Compound & Case & Theory & Remark & IR band intensity per simulation cell (electric field along the surface normal) [km/mol] \\
\hline
H-passivated Si(100)-2×1 surface made up of H–Si–Si–H dimers & band of the bend of SiH bonded to three Si (2 modes per cell) at the reacting site before the step Si-H* + HfCl4 → Si-HfCl3* + HCl, A$_{cell}$ = 1.2 nm² & rev-vdW-DF2 & not checked against measurements & 0.2 \\
β-Si$_{3}$N$_{4}$(10$\bar{1}$0) (NH$_{2}$: 4.5 nm⁻², NH: 4.5 nm⁻²) & band of the symmetric N-H stretch of hydrogen-bonded NH2 bonded to Si (6 modes per cell), A$_{cell}$ = 1.3 nm² & r²SCAN+rVV10 & not checked against measurements & 15 \\